Relaxed structures from a DFT study of an ordered monolayer of the silanetriol C18H40O3Si (O-H* + R-Si(OH)3 → O-Si(OH)2R* + H2O, R = octadecyl) on hydroxylated monoclinic ZrO2(-111), with 4.5 bridging OH per nm²

They can include metastable forms, forms that only their symmetry keeps from distorting, and reference structures, such as a clean host or a free molecule. Many lattices were held, and may come from another functional. Learned potentials proposed many of the starting structures, and made any amorphous part.

A slab (36 C, 80 H, 30 O, 2 Si and 12 Zr atoms), relaxed in rev-vdW-DF2 with the first 15 atoms held:
160
Lattice="6.3199 3.705 0 -5.6504 3.705 0 0 0 54" pbc="T T F"
H 0.136 2.003 1
H 1.789 6.415 1.13
O -0.314 2.756 1.398
O -4.024 3.33 1.663
O 5.015 4.129 2.314
Zr -2.287 2.354 2.646
O -1.501 4.382 2.629
O 2.496 4.404 2.56
Zr 3.741 2.632 3.044
Zr 0.575 3.813 3.099
O 1.75 2.014 3.175
Zr 0.501 0.401 3.404
O 0.239 5.845 3.742
O -0.659 2.231 4.025
O -3.4 3.07 4.239
O 3.786 2.992 4.995
O 1.025 3.885 5.33
O 0.242 0.313 5.554
Zr -0.109 5.741 5.866
O -1.401 4.163 6.101
Zr -0.268 2.325 6.189
Zr -3.354 3.54 6.277
O -2.24 1.727 6.413
Zr 2.791 3.842 6.597
O 1.797 1.853 6.904
O 1.632 5.687 7.109
O 4.567 2.954 7.463
O -0.253 2.665 8.25
O -3.057 3.591 8.502
O 2.456 3.75 8.708
Zr 1.489 1.729 9.07
Zr 2 5.742 9.28
O 0.229 0.148 9.5
Zr 4.516 3.261 9.497
O 0.069 5.168 9.617
Zr -1.259 3.609 9.849
O -2.302 1.623 10.038
O -2.357 5.41 10.074
O 0.663 2.605 10.86
O 2.062 5.696 11.514
O 4.261 3.735 11.723
O -1.921 3.267 11.769
Si -2.598 1.739 11.926
H 1.667 6.476 12.012
H 3.735 3.055 12.27
H -0.5 0.39 12.399
Si 1.015 2.164 12.44
H -2.621 4.773 12.413
O 0.434 0.603 12.658
O 2.643 1.935 12.737
H -0.59 3.729 13.315
H 1.019 4.397 13.284
C 0.446 3.507 13.608
C 3.705 5.229 13.813
H -1.565 1.396 14.145
H 3.215 4.267 14.058
H -2.797 3.617 14.338
H 1.997 6.465 14.312
C -3.263 2.652 14.604
C 0.505 3.402 15.145
H -1.214 4.69 15.361
H 0.323 5.544 15.383
H -0.001 2.481 15.491
H 1.551 3.327 15.498
C -0.183 4.635 15.762
C -3.208 2.501 16.122
H -4.954 3.728 16.393
H -3.44 4.62 16.404
H 2.635 5.257 16.429
H -2.156 2.442 16.462
C -3.912 3.687 16.77
H 3.621 2.244 17.331
H 5.128 3.157 17.334
C -0.254 4.712 17.292
H -0.75 3.807 17.692
H 0.768 4.711 17.719
C -1.01 5.965 17.763
C -3.937 3.71 18.292
H -0.059 1.229 18.373
H 1.446 2.142 18.377
H -2.903 3.708 18.688
H 1.906 6.495 18.68
C 0.966 1.237 18.795
H 2.746 3.659 19.249
H 4.248 4.58 19.249
C -1.119 6.135 19.282
C 3.759 3.692 19.694
H -1.611 5.246 19.721
H -0.105 6.166 19.726
C 0.88 1.367 20.311
H -0.903 2.586 20.291
H 0.599 3.509 20.29
H 0.394 0.469 20.737
H 1.899 1.392 20.742
C 0.113 2.618 20.732
H -2.972 2.329 21.169
C 3.637 3.885 21.209
H 1.848 5.108 21.167
C 2.861 5.144 21.612
H 3.149 2.997 21.654
H 4.65 3.923 21.656
C 0 2.797 22.242
H -1.783 4.019 22.184
H -0.279 4.941 22.188
C -0.771 4.055 22.634
H -0.49 1.909 22.685
H 1.014 2.832 22.686
H -3.864 3.777 23.094
C 2.74 5.334 23.128
H 0.953 6.56 23.091
C -4.352 2.888 23.535
H 2.251 4.445 23.571
H 3.753 5.368 23.573
H 2.971 1.762 24.094
H 4.474 2.685 24.091
C -0.894 4.245 24.143
C -1.665 5.504 24.538
H -1.385 3.358 24.586
H 0.118 4.279 24.591
H -0.609 0.59 25.018
H 0.892 1.515 25.011
C -4.471 3.073 25.05
C 0.407 0.626 25.457
H -3.457 3.107 25.495
H 1.361 5.889 25.493
H 2.086 3.206 26.016
H 3.588 4.129 26.011
C -1.778 5.69 26.05
C 3.102 3.24 26.456
H -2.265 4.8 26.492
H -0.763 5.724 26.49
H -1.488 2.046 26.923
H 0.016 2.965 26.917
C 0.294 0.818 26.972
H 1.309 0.854 27.412
C -0.474 2.081 27.368
H 6.125 3.638 27.421
H 1.214 4.657 27.933
H 2.721 5.571 27.927
C 2.993 3.426 27.97
H 2.504 2.538 28.415
H 4.01 3.457 28.407
C 2.229 4.687 28.374
H -2.37 3.522 28.789
H -0.865 4.433 28.786
C -0.597 2.291 28.879
C -1.364 3.562 29.248
H -1.095 1.415 29.336
H 0.413 2.328 29.329
H -4.457 3.34 29.888
C 2.12 4.876 29.887
H 0.336 6.136 29.884
H 1.625 3.992 30.329
H 3.136 4.897 30.323
C 1.364 6.145 30.283
C -1.498 3.787 30.753
H -2.055 4.712 30.974
H -2.031 2.953 31.237
H -0.509 3.871 31.233
H 1.296 6.254 31.377

A slab (36 C, 80 H, 30 O, 2 Si and 12 Zr atoms), relaxed in rev-vdW-DF2 with the first 15 atoms held:
160
Lattice="6.3199 3.705 0 -5.6504 3.705 0 0 0 54" pbc="T T F"
H 0.136 2.003 1
H 1.789 6.415 1.13
O -0.314 2.756 1.398
O -4.024 3.33 1.663
O 5.015 4.129 2.314
Zr -2.287 2.354 2.646
O -1.501 4.382 2.629
O 2.496 4.404 2.56
Zr 3.741 2.632 3.045
Zr 0.575 3.813 3.099
O 1.75 2.014 3.175
Zr 0.501 0.401 3.404
O 0.239 5.845 3.742
O -0.659 2.231 4.025
O -3.4 3.07 4.239
O 3.789 2.987 4.996
O 1.027 3.893 5.325
O 0.238 0.306 5.553
Zr -0.097 5.735 5.856
O -1.399 4.163 6.098
Zr -0.273 2.323 6.192
Zr -3.353 3.537 6.283
O -2.241 1.723 6.407
Zr 2.772 3.854 6.589
O 1.8 1.845 6.885
O 1.639 5.698 7.129
O 4.565 2.951 7.45
O -0.246 2.674 8.235
O -3.038 3.629 8.532
O 2.418 3.716 8.669
Zr 1.502 1.745 9.05
Zr 2.044 5.722 9.339
Zr 4.545 3.28 9.411
O 0.241 0.154 9.482
O 0.08 5.16 9.651
O -2.284 1.536 9.882
Zr -1.267 3.557 9.884
O -2.351 5.461 10.18
O 0.618 2.706 10.77
O 2.028 6.103 11.612
H 2.971 1.885 11.821
O -1.809 3.263 11.844
H 1.453 6.887 11.901
Si 0.852 2.4 12.385
O 2.503 2.269 12.62
Si -2.907 2.36 12.623
H -0.776 0.79 12.734
O 0.223 0.881 12.672
O 3.924 4.492 12.731
H 3.325 3.682 12.812
H 0.819 4.662 13.235
C 0.398 3.714 13.623
H -0.686 3.878 13.625
H -3.17 4.178 14.136
H -4.493 3.066 14.31
C -3.39 3.102 14.27
C 0.867 3.49 15.071
H 1.97 3.456 15.139
H 0.509 2.51 15.443
H 0.717 5.575 15.589
H -1.758 2.64 15.68
C -2.861 2.679 15.656
H -0.784 4.683 15.74
C 0.301 4.612 15.939
H 3.107 5.37 15.919
H -2.969 4.704 16.374
H -4.478 3.819 16.49
C -3.387 3.718 16.661
C 0.497 4.511 17.449
H 1.574 4.485 17.705
H 0.266 6.634 17.722
H 0.068 3.562 17.825
H -1.24 5.732 17.776
C -0.187 5.704 18.115
C -3.169 3.527 18.166
H -2.091 3.477 18.404
H 2.278 1.937 18.54
H -3.607 2.568 18.503
H 0.763 1.05 18.588
C -3.827 4.7 18.906
C -0.17 5.757 19.638
H 3.71 3.279 19.727
H 5.213 4.194 19.687
H 0.872 5.761 20.011
C 4.741 3.296 20.131
H -0.64 4.846 20.055
C -3.787 4.704 20.436
H 0.091 2.223 20.602
H 1.592 3.14 20.566
H -4.249 3.78 20.833
H -2.74 4.699 20.793
C 1.129 2.227 20.99
H -1.94 1.904 21.574
C 4.675 3.466 21.644
H 2.885 4.676 21.621
C 3.907 4.725 22.045
H 4.199 2.578 22.101
H 5.7 3.506 22.062
C 1.086 2.353 22.514
H 0.784 4.497 22.52
H -0.708 3.561 22.561
H 2.117 2.385 22.916
H 0.62 1.45 22.951
C 0.32 3.599 22.972
H -2.821 3.377 23.459
H 2.012 6.136 23.508
C 3.816 4.942 23.553
C -3.287 2.492 23.934
H -1.484 1.297 23.979
H 3.346 4.058 24.025
H -0.071 5.922 24.449
C 0.245 3.779 24.489
H -1.559 4.976 24.492
H -0.219 2.885 24.946
H 1.27 3.83 24.906
C -0.534 5.028 24.91
C -3.379 2.709 25.442
H -5.182 3.906 25.412
H -3.693 4.851 25.372
C -4.16 3.961 25.837
H -2.357 2.768 25.866
H 2.475 5.527 25.912
H 3.228 2.721 26.405
H 4.717 3.664 26.365
C -0.62 5.228 26.425
C 4.249 2.776 26.83
H 0.403 5.282 26.846
H -1.086 4.338 26.888
H -0.398 1.658 27.331
H 1.095 2.596 27.299
C -4.25 4.16 27.349
C 0.624 1.705 27.757
H -4.718 3.269 27.807
H -3.227 4.21 27.77
H 3.849 5.133 28.241
C 4.152 2.993 28.343
H 2.356 4.198 28.276
C 3.371 4.256 28.716
H 5.171 3.051 28.772
H -1.972 5.816 28.815
H -1.257 3.116 29.229
H 0.24 4.044 29.201
C 0.531 1.904 29.27
H 0.053 1.019 29.732
H 1.551 1.949 29.699
C -0.241 3.163 29.664
H -3.354 2.935 30.079
H 1.466 5.717 30.106
C 3.251 4.502 30.222
C 2.472 5.777 30.561
H 2.763 3.632 30.701
H 4.262 4.559 30.666
C -0.337 3.365 31.175
H -0.898 4.279 31.431
H 0.664 3.448 31.626
H -0.843 2.513 31.657
C 2.336 6.042 32.06
H -4.551 3.262 32.251
H -2.997 2.447 32.537
H 1.811 5.218 32.568

A slab (36 C, 80 H, 30 O, 2 Si and 12 Zr atoms), relaxed in rev-vdW-DF2 with the first 15 atoms held:
160
Lattice="6.3199 3.705 0 -5.6504 3.705 0 0 0 54" pbc="T T F"
H 0.136 2.003 1
H 1.789 6.415 1.13
O -0.314 2.756 1.398
O -4.024 3.33 1.663
O 5.015 4.129 2.314
Zr -2.287 2.354 2.646
O -1.501 4.382 2.629
O 2.496 4.404 2.56
Zr 3.741 2.632 3.044
Zr 0.575 3.813 3.099
O 1.75 2.014 3.175
Zr 0.501 0.401 3.404
O 0.239 5.845 3.742
O -0.659 2.231 4.025
O -3.4 3.07 4.239
O 3.786 2.992 4.995
O 1.025 3.886 5.33
O 0.242 0.312 5.555
Zr -0.109 5.741 5.866
O -1.402 4.163 6.1
Zr -0.268 2.325 6.189
Zr -3.353 3.54 6.277
O -2.24 1.727 6.413
Zr 2.791 3.841 6.598
O 1.798 1.853 6.904
O 1.632 5.686 7.11
O 4.568 2.953 7.464
O -0.252 2.666 8.251
O -3.057 3.592 8.502
O 2.457 3.751 8.709
Zr 1.489 1.729 9.071
Zr 2 5.743 9.281
O 0.229 0.148 9.502
Zr 4.517 3.261 9.498
O 0.07 5.169 9.62
Zr -1.259 3.609 9.85
O -2.303 1.624 10.04
O -2.356 5.41 10.076
O 0.664 2.607 10.858
O 2.062 5.697 11.515
O 4.261 3.736 11.725
O -1.92 3.267 11.771
Si -2.599 1.74 11.928
H 1.667 6.476 12.014
H 3.735 3.055 12.271
H -0.5 0.394 12.397
Si 1.015 2.167 12.438
H -2.621 4.775 12.415
O 0.433 0.608 12.659
O 2.643 1.937 12.739
H -0.589 3.736 13.315
H 1.023 4.4 13.292
C 0.446 3.51 13.609
C 3.703 5.23 13.817
H -1.567 1.41 14.149
H 3.223 4.263 14.065
H -2.819 3.618 14.342
H 1.983 6.451 14.315
C -3.276 2.648 14.607
C 0.501 3.395 15.144
H -1.21 4.696 15.361
H 0.334 5.535 15.401
H -0.008 2.474 15.485
H 1.546 3.314 15.499
C -0.182 4.627 15.768
C -3.22 2.495 16.125
H -4.97 3.714 16.405
H -3.459 4.612 16.419
H 2.628 5.247 16.431
H -2.167 2.44 16.463
C -3.928 3.675 16.78
H 3.625 2.233 17.337
C -0.257 4.69 17.298
H 5.136 3.136 17.354
H -0.76 3.785 17.689
H 0.764 4.679 17.727
C -1.008 5.944 17.775
C -3.95 3.686 18.302
H -0.069 1.208 18.401
H 1.438 2.117 18.401
H -2.915 3.677 18.696
H 1.891 6.469 18.683
C 0.958 1.211 18.817
H 2.742 3.631 19.268
H 4.245 4.551 19.267
C -1.124 6.105 19.294
C 3.756 3.661 19.71
H -1.621 5.214 19.725
H -0.112 6.129 19.743
C 0.88 1.336 20.334
H -0.895 2.566 20.318
H 0.612 3.479 20.317
H 0.391 0.44 20.759
H 1.902 1.354 20.76
C 0.121 2.591 20.759
H -2.955 2.297 21.19
C 3.639 3.851 21.227
H 1.858 5.087 21.196
C 2.874 5.116 21.635
H 3.143 2.966 21.67
H 4.653 3.878 21.672
H -1.764 4.011 22.212
H -0.253 4.919 22.213
C 0.01 2.774 22.269
H -0.485 1.89 22.714
H 1.025 2.802 22.712
C -0.752 4.038 22.661
H -3.825 3.751 23.122
H 0.985 6.545 23.127
C 2.762 5.305 23.152
C -4.318 2.864 23.564
H 2.267 4.42 23.596
H 3.777 5.33 23.593
H 3.013 1.773 24.125
H 4.528 2.675 24.121
C -0.869 4.231 24.17
H -1.369 3.35 24.616
H 0.145 4.254 24.615
C -1.623 5.499 24.567
H 0.967 1.495 25.05
H -0.547 0.592 25.056
C -4.427 3.049 25.081
C 0.47 0.612 25.494
H -3.41 3.069 25.521
H 1.396 5.87 25.525
H 3.677 4.129 26.05
H 2.158 3.234 26.054
C -1.731 5.684 26.08
C 3.175 3.247 26.492
H -2.233 4.802 26.521
H -0.714 5.697 26.518
C 0.361 0.801 27.009
H -1.399 2.06 26.962
H 0.121 2.952 26.962
H 1.377 0.818 27.45
C -0.386 2.076 27.409
H 6.177 3.628 27.455
C 3.073 3.426 28.007
H 1.315 4.687 27.981
H 2.836 5.577 27.978
H 2.568 2.545 28.448
H 4.09 3.437 28.443
C 2.331 4.697 28.42
H -2.259 3.544 28.836
H -0.738 4.429 28.836
C -0.507 2.281 28.921
C -1.253 3.565 29.295
H -1.021 1.412 29.373
H 0.503 2.299 29.373
H -4.336 3.344 29.947
C 2.228 4.878 29.935
H 0.452 6.149 29.949
C 1.483 6.15 30.342
H 1.726 3.995 30.371
H 3.245 4.887 30.368
C -1.381 3.786 30.801
H -1.919 4.722 31.026
H -1.931 2.961 31.281
H -0.391 3.847 31.281
H 1.422 6.254 31.437

A slab (18 C, 42 H, 28 O, 1 Si and 12 Zr atoms), relaxed in rev-vdW-DF2 with the first 15 atoms held:
101
Lattice="6.3199 3.705 0 -5.6504 3.705 0 0 0 54" pbc="T T F"
H 0.136 2.003 1
H 1.789 6.415 1.13
O -0.314 2.756 1.398
O -4.024 3.33 1.663
O 5.015 4.129 2.314
Zr -2.287 2.354 2.646
O -1.501 4.382 2.629
O 2.496 4.404 2.56
Zr 3.741 2.632 3.044
Zr 0.575 3.813 3.099
O 1.75 2.014 3.175
Zr 0.501 0.401 3.404
O 0.239 5.845 3.742
O -0.659 2.231 4.025
O -3.4 3.07 4.239
O 3.803 3.021 4.994
O 1.034 3.9 5.321
O 0.236 0.309 5.555
Zr -0.1 5.741 5.864
O -1.412 4.167 6.024
Zr -0.27 2.336 6.186
Zr -3.352 3.552 6.272
O -2.224 1.727 6.455
Zr 2.781 3.846 6.592
O 1.795 1.861 6.873
O 1.651 5.693 7.111
O 4.523 2.872 7.485
O -0.19 2.855 8.2
O -2.996 3.679 8.493
O 2.428 3.742 8.696
Zr 1.523 1.773 9.052
O 0.221 0.17 9.189
Zr 2.06 5.759 9.275
Zr 4.554 3.326 9.456
O -2.254 1.605 9.835
Zr -1.273 3.645 9.802
O 0.144 5.199 9.815
O -2.35 5.484 10.181
O 0.464 2.441 10.755
O -4.077 2.735 11.397
H -3.144 2.936 11.785
H -4.81 3.262 11.799
O -1.618 3.191 11.946
O 5.526 4.181 12.05
Si -0.376 2.144 12.13
H 1.604 4.151 12.689
H 5.037 3.814 12.811
H 1.561 1.73 13.551
C 0.694 2.417 13.633
C 1.183 3.875 13.674
H -3.293 2.207 13.775
H 0.314 4.545 13.821
H 0.173 2.151 14.572
H 3.121 3.526 14.577
H -1.891 4.015 14.727
C 2.229 4.164 14.752
C 2.64 5.636 14.771
H 1.737 6.261 14.927
H -1.728 1.675 15.668
H 1.842 3.865 15.746
H -0.466 5.92 15.707
C -2.631 2.3 15.816
C -2.243 3.779 15.751
H -3.148 4.398 15.909
H -0.265 3.566 16.599
H 0.313 0.386 16.697
C -0.81 5.657 16.728
H -3.001 2.055 16.83
C -1.175 4.174 16.768
H 3.933 2.56 16.907
H 1.173 5.43 17.558
C -0.031 0.111 17.714
H 1.771 2.243 17.7
C 0.268 6.039 17.74
H -1.523 3.914 17.787
H -0.936 0.721 17.9
H -3.697 3.581 18.543
C 1.417 1.966 18.713
H 3.24 4.086 18.723
C -4.603 4.188 18.73
H -0.077 5.77 18.758
H 0.509 2.574 18.891
H -2.261 5.426 19.567
C 2.485 2.334 19.742
C 2.864 3.814 19.729
H -4.948 3.909 19.745
H -1.682 2.237 19.753
H 1.957 4.428 19.889
H 4.821 3.569 20.62
H -0.218 4.092 20.74
C -2.029 1.958 20.767
H 2.126 2.059 20.753
C 3.912 4.182 20.779
H -2.933 2.569 20.956
H -0.053 1.7 21.597
C -0.564 3.801 21.746
C -0.948 2.322 21.785
H 3.534 3.908 21.783
H -1.426 4.442 21.994
H 0.244 4.034 22.458
H -1.297 2.054 22.799

A slab (18 C, 42 H, 28 O, 1 Si and 12 Zr atoms), relaxed in rev-vdW-DF2 with the first 15 atoms held:
101
Lattice="6.3199 3.705 0 -5.6504 3.705 0 0 0 54" pbc="T T F"
H 0.136 2.003 1
H 1.789 6.415 1.13
O -0.314 2.756 1.398
O -4.024 3.33 1.663
O 5.015 4.129 2.314
Zr -2.287 2.354 2.646
O -1.501 4.382 2.629
O 2.496 4.404 2.56
Zr 3.741 2.632 3.044
Zr 0.575 3.813 3.099
O 1.75 2.014 3.175
Zr 0.501 0.401 3.404
O 0.239 5.845 3.742
O -0.659 2.231 4.025
O -3.4 3.07 4.239
O 3.805 3.019 4.997
O 1.036 3.903 5.325
O 0.236 0.306 5.557
Zr -0.105 5.742 5.872
O -1.415 4.169 6.017
Zr -0.268 2.337 6.179
Zr -3.349 3.552 6.268
O -2.225 1.728 6.448
Zr 2.793 3.838 6.6
O 1.794 1.861 6.867
O 1.653 5.686 7.115
O 4.533 2.871 7.507
O -0.196 2.864 8.186
O -3.002 3.686 8.487
O 2.418 3.732 8.707
Zr 1.519 1.776 9.042
O 0.234 0.158 9.197
Zr 2.042 5.758 9.244
Zr 4.546 3.33 9.511
O -2.275 1.621 9.769
Zr -1.276 3.639 9.796
O 0.145 5.193 9.846
O -2.364 5.466 10.192
O 0.432 2.448 10.726
O 2.148 6.224 11.575
H -3.161 2.715 11.832
O 5.362 4.032 11.788
O -1.698 3.026 11.912
H 0.492 7.138 11.923
Si -0.465 1.947 12.02
H 1.895 5.405 12.053
H 1.889 3.53 12.656
H 1.364 1.256 13.51
C 0.602 2.059 13.551
C 1.295 3.433 13.589
H 0.518 4.227 13.566
H 3.305 5.274 13.797
H 0.012 1.892 14.47
H 3.062 2.961 14.749
H 1.915 5.825 14.746
H -1.789 3.482 14.807
C 2.225 3.685 14.778
C 2.768 5.115 14.751
H 1.682 3.505 15.725
H -1.701 1.143 15.835
C -2.186 3.259 15.817
H -0.341 5.343 15.79
C -2.6 1.787 15.884
H -3.087 3.895 15.928
H -0.257 3.013 16.761
H -5.233 3.519 16.791
C -0.741 5.123 16.8
C -1.154 3.653 16.871
H 3.249 5.282 16.863
H -1.637 5.763 16.915
H 1.196 4.874 17.73
H 1.865 1.678 17.806
C 0.703 6.982 17.803
H -1.554 3.434 17.881
H 5.456 3.909 17.944
C 0.298 5.509 17.852
H -3.664 3.028 18.702
C 1.479 1.424 18.814
H 3.337 3.516 18.836
C -4.566 3.653 18.847
H -0.1 5.276 18.86
H 0.576 2.049 18.956
H -2.229 4.87 19.728
C 2.928 3.269 19.836
H -1.589 1.664 19.871
C 2.523 1.796 19.866
H -4.948 3.399 19.855
H 2.029 3.901 19.96
H 4.856 3.005 20.783
C -1.961 1.405 20.882
H 2.132 1.547 20.872
H -0.124 3.513 20.864
C 3.954 3.636 20.907
H -2.857 2.034 21.045
H -0.004 1.128 21.752
C -0.893 1.765 21.916
C -0.489 3.238 21.867
H 3.544 3.386 21.905
H -1.346 3.893 22.096
H 0.312 3.467 22.588
H -1.265 1.513 22.926

A slab (18 C, 42 H, 28 O, 1 Si and 12 Zr atoms), relaxed in rev-vdW-DF2 with the first 15 atoms held:
101
Lattice="6.3199 3.705 0 -5.6504 3.705 0 0 0 54" pbc="T T F"
H 0.136 2.003 1
H 1.789 6.415 1.13
O -0.314 2.756 1.398
O -4.024 3.33 1.663
O 5.015 4.129 2.314
Zr -2.287 2.354 2.646
O -1.501 4.382 2.629
O 2.496 4.404 2.56
Zr 3.741 2.632 3.044
Zr 0.575 3.813 3.099
O 1.75 2.014 3.175
Zr 0.501 0.401 3.404
O 0.239 5.845 3.742
O -0.659 2.231 4.025
O -3.4 3.07 4.239
O 3.783 2.989 4.998
O 1.025 3.878 5.326
O 0.248 0.315 5.552
Zr -0.106 5.739 5.871
O -1.402 4.168 6.115
Zr -0.263 2.321 6.171
Zr -3.357 3.531 6.282
O -2.238 1.73 6.395
Zr 2.792 3.852 6.605
O 1.801 1.85 6.933
O 1.637 5.681 7.099
O 4.581 2.984 7.468
O -0.275 2.656 8.22
O -3.049 3.576 8.519
O 2.487 3.755 8.721
Zr 1.488 1.74 9.089
Zr 1.996 5.737 9.358
Zr 4.53 3.256 9.499
O 0.021 5.176 9.486
O 0.248 0.162 9.55
Zr -1.264 3.609 9.776
O -2.216 1.634 10.096
O -2.373 5.414 10.166
O 0.552 2.782 10.726
H 1.088 3.503 11.146
O 2.009 5.2 11.362
O -2.025 3.161 11.85
O 4.465 3.746 11.781
Si 3.579 5.25 11.894
H 4.499 3.167 12.563
H -2.114 3.732 12.634
H 0.514 5.077 13.308
H 2.202 3.37 13.806
C 3.377 5.23 13.794
H -3.141 2.555 14.148
H 4.352 4.954 14.247
H -2.019 4.831 14.314
C 2.259 4.331 14.356
C 0.869 4.984 14.351
H 0.959 6.017 14.744
H -0.225 3.174 14.835
C -0.13 4.212 15.211
H -4.289 4.5 15.317
C -1.518 4.844 15.308
H 2.496 4.061 15.403
H -1.425 5.917 15.567
H -2.372 3.049 16.159
H 0.28 4.124 16.237
C -2.409 4.141 16.334
C -3.866 4.599 16.338
H 5.341 4.191 16.368
H 1.73 1.972 16.583
H 1.634 6.435 17.06
C -4.726 3.807 17.323
H -1.975 4.297 17.342
C -0.532 0.558 17.379
H 3.043 3.868 17.417
H -0.572 1.632 17.648
H -0.677 6.093 18.091
H -4.282 3.886 18.335
H 0.739 3.533 18.414
C 4.94 3.46 18.367
C 3.487 3.929 18.43
H 3.459 5.001 18.703
H 2.648 2.061 19.132
C 2.618 3.134 19.404
H -1.589 3.265 19.411
H 5.392 3.525 19.377
C 1.167 3.611 19.433
H 1.139 4.688 19.688
H 0.289 1.763 20.145
H -3.909 2.968 20.349
C 0.279 2.838 20.409
H 3.05 3.2 20.423
C -1.163 3.344 20.431
H -1.168 4.423 20.678
H -2.041 1.512 21.181
C -2.068 2.596 21.41
H 0.707 2.904 21.429
C -3.517 3.083 21.377
H -3.541 4.168 21.59
H 1.892 4.966 22.161
H 0.846 6.402 22.278
H -1.667 2.701 22.436
C 1.888 6.052 22.355
H 2.217 6.204 23.396
